DFT results

With r2SCAN, we obtain for W at the Σ5 (001) twist GB in bcc Mo (one solute atom per 0.99 nm²) (remark: this method missed its lab check) an impurity segregation energy from substitutional solution in bulk molybdenum, energetically most favourable site (negative if bound) of 0.03 eV.